Benchmark for Si2ON2 (Cmc21)

### Shear modulus
| source | value | notes |
|---|---|---|
| HSEsol | 101 GPa | calculated |
| SevenNet-0 (machine-learned potential) | 89.4 GPa | calculated |
| DFT-HSE06 | 102 GPa | calculated |
| vdW-DF3-opt2 | 92.3 GPa | calculated |
| HSE06+D3 | 101 GPa | calculated |
| MACE-MPA-0+D3(BJ) (machine-learned potential) | 90.6 GPa | calculated |
| BLYP | 96.7 GPa | calculated |
| PBE0 | 102 GPa | calculated |
| revPBE | 93.7 GPa | calculated |
| optB86b-vdW | 92.3 GPa | calculated |
| DFT-r2SCAN | 102 GPa | calculated |
| DFT-PBEsol | 92.76 GPa | calculated |
| DFT-PBE | 93.94 GPa | calculated |
| LAK | 107 GPa | calculated |
| experiment | 100 GPa | ceramic, extrapolated to zero porosity, MgO additive, ultrasonic phase comparison |

### Thermal expansion at 300 K
| source | value | notes |
|---|---|---|
| first-order quasi-harmonic phonons in HSE06 (with r2SCAN's k-mesh correction) | 0.8 10⁻⁶/K | calculated |
| DFT-PBEsol | 1.408 10⁻⁶/K | calculated |
| PET-OMAD-S (machine-learned potential) | 1.471 10⁻⁶/K | calculated |
| fully quasi-harmonic phonons in HSE06 (with r2SCAN's k-mesh correction) | 0.8 10⁻⁶/K | calculated |
| r2SCAN, quasi-harmonic to first order | 1.1 10⁻⁶/K | calculated |
| DFT-r2SCAN | 1.1 10⁻⁶/K | calculated |
| experiment | 4.3 10⁻⁶/K | ceramic, 298 to 1273 K |

### Density
| source | value | notes |
|---|---|---|
| DFT-r2SCAN | 2.8 g/cm³ | calculated |
| optB86b-vdW | 2.78 g/cm³ | calculated |
| r2SCANh | 2.82 g/cm³ | calculated |
| DFT-PBE | 2.731 g/cm³ | calculated |
| DFT-PBEsol | 2.773 g/cm³ | calculated |
| r2SCAN+D4 | 2.83 g/cm³ | calculated |
| DFT (LDA) | 2.813 g/cm³ | calculated |
| DFT-HSE06 | 2.8 g/cm³ | calculated |
| r2SCAN+rVV10 | 2.83 g/cm³ | calculated |
| experiment | 2.84 g/cm³ | sinoite, calculated density |
| experiment | 2.8 g/cm³ | theoretical (fully dense) density |
| experiment | 2.81 g/cm³ | orthorhombic, theoretical (full) density |